Computed values

r²SCAN+rVV10 gives the (100) surface plane of niningerite (magnesium sulphide) a γ_surf of 0.6 J/m². r2SCAN predicts that the (001) surface plane of Al4Y4O11 (P1) (remark: may be polar) has a γ_surf of 1.8 J/m². r2SCAN predicts that the (100) surface plane of CuLiTe (F-43m) has a γ_surf of 0.6 J/m². r2SCAN predicts that the (105) surface of WRu5Si4 (P4/mmm) has a γ_surf of 2.1 J/m².